Calculated properties

tetragonal CdZnSe2 (I-42d), p-type transport by r2SCAN with spin–orbit coupling => thermopower S with 1e+18 carriers/cm³ at room temperature 502 uV/K, thermopower S with 1e+19 carriers/cm³ at room temperature 308 uV/K, thermopower S with 1e+20 carriers/cm³ at room temperature 136 uV/K, thermopower S with 1e+21 carriers/cm³ at room temperature 47 uV/K
tetragonal La3Si6N11 (P4bm), p-type transport by HSE06 with spin–orbit coupling => thermopower S with 1e+18 carriers/cm³ at room temperature 543 uV/K, thermopower S with 1e+19 carriers/cm³ at room temperature 346 uV/K, thermopower S with 1e+20 carriers/cm³ at room temperature 162 uV/K, thermopower S with 1e+21 carriers/cm³ at room temperature 40 uV/K
monoclinic Li2Nb4O11 (C2/c), p-type transport by r2SCAN with spin–orbit coupling => thermopower S with 1e+18 carriers/cm³ at room temperature 637 uV/K, thermopower S with 1e+19 carriers/cm³ at room temperature 441 uV/K, thermopower S with 1e+20 carriers/cm³ at room temperature 256 uV/K, thermopower S with 1e+21 carriers/cm³ at room temperature 122 uV/K
orthorhombic SrGeOSe2 (P2_12_12_1), p-type transport by HSE06 with spin–orbit coupling => thermopower S with 1e+18 carriers/cm³ at room temperature 501 uV/K, thermopower S with 1e+19 carriers/cm³ at room temperature 306 uV/K, thermopower S with 1e+20 carriers/cm³ at room temperature 136 uV/K, thermopower S with 1e+21 carriers/cm³ at room temperature 47 uV/K